{"compound": "β-gallium oxide", "system": "Coᵢ migration, q = +1, unpaired electrons: 2", "method": "HSE06", "migration barrier Em in the [0 1 0] direction [eV]": 0.08}
{"compound": "Bi₅Ga₃Cl₁₂", "space_group": "R3̄c, no. 167", "system": "(101̄4) face, terminated by Cl over Ga, Cl, Cl, BiCl, Cl, Cl and Bi, from the bulk band edges", "method": "r2SCAN+rVV10", "ionization energy [eV]": 7.19}
{"compound": "8H-silicon carbide", "space_group": "P6₃mc, no. 186", "system": "V_C defect, Wyckoff site 2b, x = 1/3, y = 2/3, z = 0.22", "method": "HSE06", "(2+/1+) defect level above the top of the valence band [eV]": 1.68, "(2+/1+) defect level below the bottom of the conduction band [eV]": 0.97, "(1+/0) defect level above the top of the valence band [eV]": 1.78, "(1+/0) defect level below the bottom of the conduction band [eV]": 0.87}
{"compound": "Sr3W2O9", "space_group": "C2/c", "system": "interstitial Sr, in the growth that favours it most", "method": "r2SCAN with HSE06 band edges", "remark": "further charges may be stable", "formation energy for EF in the middle of the band gap [eV]": 4.48}